{"formula": "Ag2TeO2", "sg": "#164", "xc": "r²SCAN+rVV10", "ΔE_f [eV/atom]": -0.4}